La₄Sb₃Te in P2/c, #13; r2SCAN+rVV10; nearest neighbours (La–Sb) 3.21 Å; nearest neighbours (La–Te) 3.29 Å
Cs₂KTl₂Br₇ in I4/mmm, #139; r2SCAN+rVV10; nearest neighbours (Tl–Br) 2.84 Å; nearest neighbours (Cs–Br) 3.55 Å; nearest neighbours (K–Br) 3.95 Å
Ca₆ZnAl in I4/mmm, #139; DFT (r2SCAN); nearest neighbours (Ca–Al) 3.21 Å; nearest neighbours (Ca–Zn) 3.21 Å; nearest neighbours (Ca–Ca) 3.56 Å
Ca2H2(CN2) in P-3m1; DFT (r2SCAN); nearest neighbours (C–N) 1.23 Å; nearest neighbours (Ca–H) 2.32 Å
Sc₅Co₂Pt in I4/mcm, #140; DFT (r2SCAN); nearest neighbours (Co–Co) 2.17 Å; nearest neighbours (Sc–Co) 2.67 Å; nearest neighbours (Sc–Pt) 2.85 Å
Fe₂TaTe₃ in P2₁/m, #11; r2SCAN+rVV10; nearest neighbours (Fe–Fe) 2.37 Å; nearest neighbours (Fe–Te) 2.63 Å; nearest neighbours (Ta–Te) 2.74 Å
NH₄Cl in P6₃mc, #186; r2SCAN+rVV10; nearest neighbours (N–H) 1.03 Å; nearest neighbours (H–Cl) 2.14 Å
HfNiBC in P4/nmm, #129; DFT (r2SCAN); nearest neighbours (B–C) 1.52 Å; nearest neighbours (Ni–B) 2.06 Å; nearest neighbours (Hf–C) 2.18 Å
CuMg₅Cl₁₂ in C2/m, #12; r2SCAN+U+rVV10; nearest neighbours (Cu–Cl) 2.35 Å; nearest neighbours (Mg–Cl) 2.44 Å
Mg₅In₆Ga in Immm, #71; DFT (r2SCAN); nearest neighbours (Mg–Ga) 3.06 Å; nearest neighbours (Mg–In) 3.10 Å
Li2PdPb2 in Fddd; DFT (r2SCAN); nearest neighbours (Pd–Pb) 2.72 Å; nearest neighbours (Li–Pd) 2.80 Å
Cs₈ZrMo₆O₂₄ in C2/m, #12; DFT (r2SCAN); nearest neighbours (Mo–O) 1.74 Å; nearest neighbours (Zr–O) 2.10 Å; nearest neighbours (Cs–O) 2.91 Å
RaMn(CO₃)F₂ in P6₃/m, #176; r2SCAN+U; nearest neighbours (C–O) 1.28 Å; nearest neighbours (Mn–F) 2.06 Å; nearest neighbours (Ra–F) 2.91 Å
Hf₂MoAl in P4/mmm, #123; DFT (r2SCAN); nearest neighbours (Hf–Mo) 2.85 Å; nearest neighbours (Hf–Al) 2.94 Å
La2Ni3AgSi4 in P-4m2; DFT (r2SCAN); nearest neighbours (Ni–Si) 2.36 Å; nearest neighbours (Ag–Si) 2.50 Å; nearest neighbours (La–Si) 3.15 Å
LuPu₂O₆ in Immm, #71; DFT (r2SCAN); nearest neighbours (Pu–O) 2.26 Å; nearest neighbours (Lu–O) 2.31 Å
Sr₂NiRuO₆ in Fm3̄m, #225; r2SCAN+U; nearest neighbours (Ru–O) 1.91 Å; nearest neighbours (Ni–O) 2.01 Å; nearest neighbours (Sr–O) 2.77 Å
Sr₂Cu₂NpS₅ in C2/m, #12; DFT (r2SCAN); nearest neighbours (Cu–S) 2.30 Å; nearest neighbours (Np–S) 2.67 Å; nearest neighbours (Sr–S) 2.96 Å
C₁₀H₁₄Cl₆S₂Sb₂ in P2₁/c, #14; r2SCAN+rVV10; nearest neighbours (C–H) 1.08 Å; nearest neighbours (H–S) 1.35 Å; nearest neighbours (C–C) 1.39 Å; nearest neighbours (Sb–Cl) 2.40 Å
LiInTeS in Cc, #9; r2SCAN+rVV10; nearest neighbours (Li–S) 2.42 Å; nearest neighbours (In–S) 2.50 Å; nearest neighbours (Li–Te) 2.75 Å
BaPd4Si4 in I4/m; DFT (r2SCAN); nearest neighbours (Pd–Si) 2.42 Å; nearest neighbours (Ba–Pd) 3.26 Å
La₂Rh₄GeAs₃ in P4̄m2, #115; DFT (r2SCAN); nearest neighbours (Rh–As) 2.46 Å; nearest neighbours (Rh–Ge) 2.46 Å; nearest neighbours (La–Ge) 3.26 Å
Na4Sc3RuO8 in R-3m; DFT (r2SCAN); nearest neighbours (Sc–O) 2.11 Å; nearest neighbours (Ru–O) 2.12 Å; nearest neighbours (Na–O) 2.39 Å
C31H26N2O4S2 in P1; r2SCAN+rVV10; nearest neighbours (C–H) 1.08 Å; nearest neighbours (C–O) 1.21 Å; nearest neighbours (C–C) 1.35 Å; nearest neighbours (C–N) 1.39 Å; nearest neighbours (C–S) 1.74 Å
ScMgPdSn in F4̄3m, #216; DFT (r2SCAN); nearest neighbours (Mg–Pd) 2.93 Å; nearest neighbours (Sc–Pd) 2.93 Å; nearest neighbours (Sc–Sn) 2.93 Å
Cs2Li2SiS4 in P-1; r2SCAN+rVV10; nearest neighbours (Si–S) 2.09 Å; nearest neighbours (Li–S) 2.37 Å; nearest neighbours (Cs–S) 3.40 Å
Hf₂FeCoIr₂In₂ in P4̄m2, #115; DFT (r2SCAN); nearest neighbours (Co–In) 2.77 Å; nearest neighbours (Hf–Co) 2.77 Å; nearest neighbours (Hf–Ir) 2.77 Å; nearest neighbours (Ir–In) 2.77 Å; nearest neighbours (Fe–In) 2.78 Å
Sc₃Fe₄Si₄ in Immm, #71; DFT (r2SCAN); nearest neighbours (Fe–Si) 2.39 Å; nearest neighbours (Sc–Si) 2.75 Å
NbTcP in Pnma; DFT (r2SCAN); nearest neighbours (Tc–P) 2.38 Å; nearest neighbours (Nb–P) 2.69 Å
Y₆BiAs₄ in Cmcm, #63; r2SCAN+rVV10; nearest neighbours (Y–As) 2.78 Å; nearest neighbours (Y–Bi) 3.13 Å
GdPtP in P6̄m2, #187; DFT (r2SCAN); nearest neighbours (Pt–P) 2.38 Å; nearest neighbours (Gd–Pt) 3.10 Å
Sr₃Au₉Sn₂ in Immm, #71; DFT (r2SCAN); nearest neighbours (Au–Au) 2.72 Å; nearest neighbours (Au–Sn) 2.80 Å; nearest neighbours (Sr–Au) 3.27 Å